Computed values

| compound | space group | case | functional | remark | result | observed |
|---|---|---|---|---|---|---|
| trigonal VSi₂O₂N₂ | P-3m1 | - | r2SCAN+rVV10 | - | largest atomic moment 2.00 μB; magnetisation 0.00 T; lead of parallel spins over the best other order -452 meV per magnetic atom | - |
| rhombohedral RbSc(CO₃)₂ | R-3m | treated as non-magnetic | r2SCAN meta-GGA | - | volume 13 Å³ per atom | - |
| Th6Mn23-type Hf₆Co₂₃ | - | - | r2SCAN meta-GGA | the magnetic order is undecided | net magnetic moment 1.1 μB per atom | saturation moment per atom 0.523 μB (Th6Mn23 type) |
| tetragonal Nd₂Pt₂Pb | P4/mbm | - | DFT (PBE) | 4f levels left out | calculated band gap 0.0 eV | - |
| KNaPtC2 | P63mc | - | r2SCAN meta-GGA | - | net magnetic moment 0.0 μB per atom | - |
| hexagonal AuTaS₂ | P6₃/mmc | - | r2SCAN meta-GGA | - | volume 19 Å³ per atom | - |
| cubic Cs₂HgFe(CN)₆ | Fm-3m | - | r2SCAN+rVV10 | - | shear modulus 4 GPa; Young's modulus 12 GPa | - |
| cubic Cu₃Cl₄ | P-43m | - | r2SCAN meta-GGA | - | density 3.77 g/cm³; cohesive energy 3.10 eV/atom; states at Fermi level 0.819 per eV per atom | - |